Computed values

When B_Si at the (110) twin boundary of MnP-type NiSi (substituting for Si 1.9 Å from the boundary plane, one solute atom per 0.68 nm²) is calculated with DFT (r2SCAN) (remark: not checked against measurements), the segregation energy from a substitutional site in bulk NiSi (negative if bound) is -0.21 eV.